DFT results

Crystal, Symmetry, Case, Method, ¹⁴N quadrupole coupling constant e²qQ/h [MHz], N↑ − N↓ in the atom's Voronoi cell [electrons]
wurtzite GaN, P63mc, "Al on Ga's site next to Cd on Ga's site, charge 0, spin 1/2, about Cs symmetry, nucleus: N with 3 Ga at 1.94 to 1.95 Å and 1 Cd at 2.26 Å, with the most spin", r²SCAN on HSE06 geometries, 2.15, 0.389